DFT results

crystal	case	theory	remark	result
reaction Ir(MeCp)(cod)* → Ir(cyclo[CCH2CH2CHCHCH2CH2CH])(MeCp)* + H* on Ir(111) precovered with 7.4 O per nm²	1.61 nm² cell, cod: 1,5-cyclooctadiene	harmonic transition-state theory on optB88-vdW//rev-vdW-DF2	the same calculation in rev-vdW-DF2 missed its lab check on clean surfaces' barriers; includes a transfer of charge that depends on the cell, and is probably overstated; may be too fast, as any rise to the separated fragments isn't counted	lg(k_fwd/s⁻¹) at 200 °C -0.9; lg(k_fwd/s⁻¹) at 300 °C 1.5; lg(k_fwd/s⁻¹) at 400 °C 3.2
reaction MoH2(EtCp)2* → MoH(EtCp)2* + H* on Mo(110)	-	harmonic transition-state theory on rev-vdW-DF2	this method missed its lab check on barriers; an adsorbate's ring lies on the surface, and has nearly left its metal; it probably has a faster way to split	lg(k_fwd/s⁻¹) at 200 °C 12.0; lg(k_fwd/s⁻¹) at 300 °C 12.3; lg(k_fwd/s⁻¹) at 400 °C 12.4; log10 of the site-normalized backward rate constant in s⁻¹ at unit coverages, 300 °C 10.1
reaction Rh(EtCp)(cod)* → Rh(EtCp)* + cod* on Rh(211) precovered with 7.9 NH per nm²	1.78 nm² cell, cod: 1,5-cyclooctadiene	harmonic transition-state theory on r2SCAN+rVV10//rev-vdW-DF2	the same calculation in rev-vdW-DF2 missed its lab check on clean surfaces' barriers; the energy of spin polarization is rev-vdW-DF2's; DFT didn't follow the whole path; the slab's lower magnetic state isn't used; may be too fast, as any rise to the separated fragments isn't counted	lg(k_fwd/s⁻¹) at 200 °C -6.0; lg(k_fwd/s⁻¹) at 300 °C -2.6; lg(k_fwd/s⁻¹) at 400 °C -0.2; log10 of the reactive sticking coefficient at 300 °C, neglecting site blocking by the layer -10.3
dissociation of adsorbed CH3NH2 into CH3NH* and H* on Al-terminated ZrAl3(110) (D0₂₃ structure)	-	harmonic transition-state theory on RPBE//rev-vdW-DF2	a stray imaginary mode, so a lower structure may lie near	lg(k_fwd/s⁻¹) at 200 °C 3.8; lg(k_fwd/s⁻¹) at 300 °C 5.6; lg(k_fwd/s⁻¹) at 400 °C 6.8; log10 of the site-normalized backward rate constant in s⁻¹ at unit coverages, 300 °C -0.6; log10 of the fraction of gas-phase collisions with the surface that lead to reaction at 300 °C -5.8
reaction Ni(CH2CHCH2)(Cp)* → Ni(Cp)* + CH2CHCH2* on Al/Ni-terminated NiAl(110) precovered with 10.7 H per nm²	0.94 nm² of surface per periodic cell	harmonic transition-state theory on RPBE//rev-vdW-DF2	DFT didn't follow the whole path; may be too fast, as any rise to the separated fragments isn't counted; the reactant is unbound in this method, so this means little	lg(k_fwd/s⁻¹) at 200 °C 1.3; lg(k_fwd/s⁻¹) at 300 °C 3.2; lg(k_fwd/s⁻¹) at 400 °C 4.6
Si2Cl6* → SiCl2SiCl3* + Cl* on the Ni-terminated (100) surface of δ-Ni2Si (b < a < c setting) with 1.9 CH2CHCH2/nm² preadsorbed	1.05 nm² of surface per periodic cell	harmonic transition-state theory on optB88-vdW//rev-vdW-DF2	the same calculation in rev-vdW-DF2 missed its lab check on clean surfaces' barriers; the saddle is mainly another motion than the bond's breaking; may be too fast, as any rise to the separated fragments isn't counted	lg(k_fwd/s⁻¹) at 200 °C 9.2; lg(k_fwd/s⁻¹) at 300 °C 9.8; lg(k_fwd/s⁻¹) at 400 °C 10.1
reaction Hf(cyclo[CCHCHCHCH])Cl* → HfCl* + cyclo[CCHCHCHCH]* on Hf/N-terminated HfN(100)	-	harmonic transition-state theory on rev-vdW-DF2	this method missed its lab check on barriers; the saddle is mainly another motion than the bond's breaking	lg(k_fwd/s⁻¹) at 200 °C -10.5; lg(k_fwd/s⁻¹) at 300 °C -6.3; lg(k_fwd/s⁻¹) at 400 °C -3.4; log10 of the site-normalized backward rate constant in s⁻¹ at unit coverages, 300 °C 9.2
reaction Si2Cl6* → 2 SiCl3* on Co/Si-terminated CoSi(100) precovered with 1.3 iPr-amd per nm²	1.56 nm² cell, iPr-amd: N,N'-diisopropylacetamidinate	harmonic transition-state theory on rev-vdW-DF2	this method missed its lab check on clean surfaces' barriers; only an estimate, as no saddle converged; may be too fast, as any rise to the separated fragments isn't counted	lg(k_fwd/s⁻¹) at 200 °C 7.8; lg(k_fwd/s⁻¹) at 300 °C 8.6; lg(k_fwd/s⁻¹) at 400 °C 9.2; log10 of the reactive sticking coefficient at 300 °C, neglecting site blocking by the layer 0.0
the reaction Ru(tmm)(CO)3* → Ru(CO)3* + tmm* on Ru(0001) precovered with 7.5 CO per nm²	1.59 nm² cell, tmm: trimethylenemethane	harmonic transition-state theory on r2SCAN+rVV10//rev-vdW-DF2	the same calculation in rev-vdW-DF2 missed its lab check on clean surfaces' barriers; a lower path may have been missed; only an estimate, as no saddle converged; may be too fast, as any rise to the separated fragments isn't counted	lg(k_fwd/s⁻¹) at 200 °C 2.9; lg(k_fwd/s⁻¹) at 300 °C 4.7; lg(k_fwd/s⁻¹) at 400 °C 6.0; log10 of the reactive sticking coefficient at 300 °C, neglecting site blocking by the layer 0.0
*Ru(OH) → *RuO + *H on the Al/Ru-terminated RuAl(110) facet	-	harmonic transition-state theory on optB88-vdW//rev-vdW-DF2	the same calculation in rev-vdW-DF2 missed its lab check on barriers	lg(k_fwd/s⁻¹) at 200 °C 1.8; lg(k_fwd/s⁻¹) at 300 °C 3.6; lg(k_fwd/s⁻¹) at 400 °C 4.8; log10 of the site-normalized backward rate constant in s⁻¹ at unit coverages, 300 °C 3.5
reaction H2O* + O* → 2 OH* on Si-terminated HfSi(210) (axes b < c < a)	-	harmonic transition-state theory on r2SCAN+rVV10//rev-vdW-DF2	the same calculation in rev-vdW-DF2 missed its lab check on barriers	base-10 logarithm of the per-site forward rate constant in s⁻¹ at 200 °C and unit coverages 7.9; base-10 logarithm of the per-site forward rate constant in s⁻¹ at 300 °C and unit coverages 8.6; base-10 logarithm of the per-site forward rate constant in s⁻¹ at 400 °C and unit coverages 9.1; log10 of the site-normalized backward rate constant in s⁻¹ at unit coverages, 300 °C 9.4
O transfer from PtO(cod)* to the Pt(111) surface, forming Pt(cod)*	cod: 1,5-cyclooctadiene	harmonic transition-state theory on rev-vdW-DF2	this method missed its lab check on barriers	lg(k_fwd/s⁻¹) at 200 °C 11.5; lg(k_fwd/s⁻¹) at 300 °C 11.7; lg(k_fwd/s⁻¹) at 400 °C 11.9; log10 of the site-normalized backward rate constant in s⁻¹ at unit coverages, 300 °C 6.9
the reaction CH3N(CH2)CH2CH(CH3)O* → CH3NCH2CH(CH3)O* + CH2* on Al/Cu-terminated θ-CuAl2(101)	-	harmonic transition-state theory on r2SCAN+rVV10//rev-vdW-DF2	the same calculation in rev-vdW-DF2 missed its lab check on barriers; the surface itself rearranges	lg(k_fwd/s⁻¹) at 200 °C 3.2; lg(k_fwd/s⁻¹) at 300 °C 5.1; lg(k_fwd/s⁻¹) at 400 °C 6.4
dissociation of adsorbed N(CH3)2 into CH3NCH2* and H* on Si-terminated Mo5Si3(110)	-	harmonic transition-state theory on rev-vdW-DF2	this method missed its lab check on barriers	lg(k_fwd/s⁻¹) at 200 °C -1.0; lg(k_fwd/s⁻¹) at 300 °C 1.5; lg(k_fwd/s⁻¹) at 400 °C 3.2; log10 of the site-normalized backward rate constant in s⁻¹ at unit coverages, 300 °C -1.3
decomposition of adsorbed CHCHCC to adsorbed C2H2 and adsorbed C2 on Co/Si-terminated CoSi2(110)	-	harmonic transition-state theory on optB88-vdW//rev-vdW-DF2	the same calculation in rev-vdW-DF2 missed its lab check on barriers	lg(k_fwd/s⁻¹) at 200 °C 1.9; lg(k_fwd/s⁻¹) at 300 °C 3.9; lg(k_fwd/s⁻¹) at 400 °C 5.3; log10 of the site-normalized backward rate constant in s⁻¹ at unit coverages, 300 °C 4.7
the reaction ZrCp2Cl2* + SiI3* → ZrCp2Cl* + SiClI3* on Si-terminated ZrSi2(021) (axes c < a < b)	-	harmonic transition-state theory on r2SCAN+rVV10//rev-vdW-DF2	the same calculation in rev-vdW-DF2 missed its lab check on barriers; close to its periodic image, so may depend on the cell's size; only an estimate, as no saddle converged	base-10 logarithm of the per-site forward rate constant in s⁻¹ at 200 °C and unit coverages -1.6; base-10 logarithm of the per-site forward rate constant in s⁻¹ at 300 °C and unit coverages 1.2; base-10 logarithm of the per-site forward rate constant in s⁻¹ at 400 °C and unit coverages 3.1; log10 of the site-normalized backward rate constant in s⁻¹ at unit coverages, 300 °C 13.1
Al(C2H5)3* → Al(C2H5)2* + C2H5* on N(CH3)2-precovered (3.4 nm⁻²) Al/Sc-terminated Al3Sc(111)	1.16 nm² of surface per periodic cell	harmonic transition-state theory on r2SCAN+rVV10//rev-vdW-DF2	the same calculation in rev-vdW-DF2 missed its lab check on clean surfaces' barriers; the layer rearranges into a higher form than its reference, and a lower one may exist; may be too fast, as any rise to the separated fragments isn't counted	lg(k_fwd/s⁻¹) at 200 °C 2.4; lg(k_fwd/s⁻¹) at 300 °C 3.6; lg(k_fwd/s⁻¹) at 400 °C 4.5
surface reaction CH2CCHC(CH2)O* → CH2CCHCCH2* + O* over η2-CuAl(001) (Al/Cu termination, b < c < a setting)	-	harmonic transition-state theory on r2SCAN+rVV10//rev-vdW-DF2	the same calculation in rev-vdW-DF2 missed its lab check on barriers; a much lower path may exist	lg(k_fwd/s⁻¹) at 200 °C -3.4; lg(k_fwd/s⁻¹) at 300 °C -0.5; lg(k_fwd/s⁻¹) at 400 °C 1.5; log10 of the site-normalized backward rate constant in s⁻¹ at unit coverages, 300 °C -0.1
surface reaction Mo(NH2)(PF3)2(ads) → Mo(NH2)(PF3)(ads) + PF3(ads) on Mo/N-terminated β-Mo2N(001)	-	harmonic transition-state theory on r2SCAN+rVV10//rev-vdW-DF2	the same calculation in rev-vdW-DF2 missed its lab check on barriers; an earlier saddle may be higher; only an estimate, as no saddle converged	lg(k_fwd/s⁻¹) at 200 °C 10.5; lg(k_fwd/s⁻¹) at 300 °C 11.1; lg(k_fwd/s⁻¹) at 400 °C 11.5; log10 of the site-normalized backward rate constant in s⁻¹ at unit coverages, 300 °C 10.5
the reaction SiFCH3* → SiCH3* + F* on Mo/Si-terminated tetragonal MoSi2(110)	-	harmonic transition-state theory on RPBE//rev-vdW-DF2	-	lg(k_fwd/s⁻¹) at 200 °C 6.3; lg(k_fwd/s⁻¹) at 300 °C 7.3; lg(k_fwd/s⁻¹) at 400 °C 8.0; log10 of the site-normalized backward rate constant in s⁻¹ at unit coverages, 300 °C 7.7
reaction CH3NC(CH3)O* + O* → CH3C(O)NCH2* + OH* on the Ni(111) surface	-	harmonic transition-state theory on r2SCAN+rVV10//rev-vdW-DF2	the same calculation in rev-vdW-DF2 missed its lab check on barriers; the program warned about an electronic state	base-10 logarithm of the per-site forward rate constant in s⁻¹ at 200 °C and unit coverages 0.1; base-10 logarithm of the per-site forward rate constant in s⁻¹ at 300 °C and unit coverages 2.2; base-10 logarithm of the per-site forward rate constant in s⁻¹ at 400 °C and unit coverages 3.8; log10 of the site-normalized backward rate constant in s⁻¹ at unit coverages, 300 °C 2.2
the reaction Ni(CH2CHCH2)2* → Ni(CH2CHCH2)(CH2CHCH)* + H* on Ni/Si-terminated NiSi(111) precovered with 2.6 H per nm²	1.16 nm² cell	harmonic transition-state theory on rev-vdW-DF2	this method missed its lab check on clean surfaces' barriers; the layer rearranges into a higher form than its reference, and a lower one may exist; may be too fast, as any rise to the separated fragments isn't counted	lg(k_fwd/s⁻¹) at 200 °C 5.0; lg(k_fwd/s⁻¹) at 300 °C 6.3; lg(k_fwd/s⁻¹) at 400 °C 7.3; log10 of the reactive sticking coefficient at 300 °C, neglecting site blocking by the layer 0.0
reaction Ti(CH3)2Cp2* → Ti(cyclo[CCHCHCHCH])(CH3)2(Cp)* + H* on N/Ti-terminated TiN(100)	-	harmonic transition-state theory on rev-vdW-DF2	this method missed its lab check on barriers	lg(k_fwd/s⁻¹) at 200 °C 1.4; lg(k_fwd/s⁻¹) at 300 °C 3.2; lg(k_fwd/s⁻¹) at 400 °C 4.5; log10 of the site-normalized backward rate constant in s⁻¹ at unit coverages, 300 °C 6.7; log10 of the fraction of gas-phase collisions with the surface that lead to reaction at 300 °C -6.8
*SiCl2I → *SiClI + *Cl on the Si/Ti-terminated Ti5Si3(0001) facet	-	harmonic transition-state theory on rev-vdW-DF2	this method missed its lab check on barriers; the program warned about an electronic state; the barrier may be too low, as DFT didn't follow the whole path	lg(k_fwd/s⁻¹) at 200 °C 6.8; lg(k_fwd/s⁻¹) at 300 °C 7.8; lg(k_fwd/s⁻¹) at 400 °C 8.6; log10 of the site-normalized backward rate constant in s⁻¹ at unit coverages, 300 °C -5.0